## MoNb3O6 (R3, #146)
GGA-PBEsol results
formation enthalpy: -2.20 eV atom⁻¹

## Ru4SnSi3 (R3)
GGA-PBEsol results
formation enthalpy: -0.46 eV atom⁻¹

## Ga4Te2SeS (Cm)
DFT-LDA results
remark: doubtful: it includes the strain energy of another functional's geometry
formation enthalpy: -0.44 eV atom⁻¹

## Pb3Si3Sb8 (Pm, #6)
GGA-PBE results
formation enthalpy: 0.22 eV atom⁻¹

## GaBNSb (P-6m2, #187)
PBE+D3(BJ) results
formation enthalpy: 0.64 eV atom⁻¹

## Cd3HgTe4 (P3m1)
GGA-PBEsol results
formation enthalpy: -0.31 eV atom⁻¹

## Ti3ZrGe4Si4 (C2, #5)
GGA-PBEsol results
formation enthalpy: -0.58 eV atom⁻¹

## CuW (R-3m, #166)
GGA-PBE results
formation enthalpy: 0.43 eV atom⁻¹

## SnS2 (I4/m)
SevenNet-0 (machine-learned potential) results
formation enthalpy: -0.31 eV atom⁻¹
experiment: SnS2 (P-3m1): formation enthalpy = -167 kJ/mol (298 K)

## Cr2Si (P-3m1, #164)
PET-OMat-S (machine-learned potential) results
formation enthalpy: -0.16 eV atom⁻¹

## PbTi2HfS6 (P4/mmm)
rev-vdW-DF2 results
remark: doubtful: it includes the strain energy of another functional's geometry
formation enthalpy: -0.90 eV atom⁻¹

## TiZrMg2O6 (Amm2, #38)
GGA-PBE results
formation enthalpy: -2.79 eV atom⁻¹

## Ga2MgSe4 (I-42m, #121)
PET-OMat-S (machine-learned potential) results
formation enthalpy: -0.77 eV atom⁻¹

## Cs2Sc2SO3 (R-3m)
DFT-LDA results
formation enthalpy: -2.64 eV atom⁻¹

## Pd4GeSi3 (R3, #146)
GGA-PBEsol results
remark: doubtful: it includes the strain energy of another functional's geometry
formation enthalpy: -0.42 eV atom⁻¹

## Bi4Sb (I4/mmm, #139)
r2SCAN meta-GGA results
remark: doubtful: it includes the strain energy of another functional's geometry
formation enthalpy: 0.25 eV atom⁻¹

## Sc2SnTe4 (R-3m, #166)
rev-vdW-DF2 results
remark: doubtful: it includes the strain energy of another functional's geometry
formation enthalpy: -0.91 eV atom⁻¹

## AlY2ScO6 (Cm, #8)
GGA-PBE results
formation enthalpy: -3.29 eV atom⁻¹

## SnSi3O8 (P2/m, #10)
RPBE results
remark: doubtful: it includes the strain energy of another functional's geometry
formation enthalpy: -1.96 eV atom⁻¹

## Ni2Al2Si (P63/mmc)
GGA-PBE results
formation enthalpy: -0.34 eV atom⁻¹

## TiTa3C4 (Cmmm, #65)
GGA-PBEsol results
formation enthalpy: -0.77 eV atom⁻¹

## TlSbO2 (P4mm, #99)
PBE+D3(BJ) results
formation enthalpy: -1.07 eV atom⁻¹

## Pd6Si2Ge (P-62c, #190)
PW91 results
remark: doubtful: it includes the strain energy of another functional's geometry
formation enthalpy: -0.61 eV atom⁻¹

## BiSnMn (Fmmm, #69)
MACE-MPA-0 (machine-learned potential) results
formation enthalpy: 0.09 eV atom⁻¹

## PtTiSe4 (P2/m, #10)
LAK results
remark: doubtful: it includes the strain energy of another functional's geometry
formation enthalpy: -0.69 eV atom⁻¹

## Sn3Ge3Si4 (Imm2, #44)
GGA-PBE results
formation enthalpy: 0.11 eV atom⁻¹

## ZnBeCd3SeTe4 (C222, #21)
GGA-PBE results
formation enthalpy: -0.44 eV atom⁻¹

## ZnSnPbTe3 (P3m1, #156)
GGA-PBEsol results
remark: doubtful: it includes the strain energy of another functional's geometry
formation enthalpy: -0.23 eV atom⁻¹

## Ni3Pt3GeSi2 (Pm, #6)
DFT-LDA results
remark: doubtful: it includes the strain energy of another functional's geometry
formation enthalpy: -0.56 eV atom⁻¹

## Nb3Mo3Al2 (Pmm2)
r2SCAN meta-GGA results
formation enthalpy: -0.25 eV atom⁻¹

## HgZn3Te4 (Amm2, #38), Ima2 order
MACE-MPA-0 (machine-learned potential) results
formation enthalpy: -0.41 eV atom⁻¹

## ZrTiSr2O6 (P4/mmm, #123)
r2SCAN meta-GGA results
formation enthalpy: -3.53 eV atom⁻¹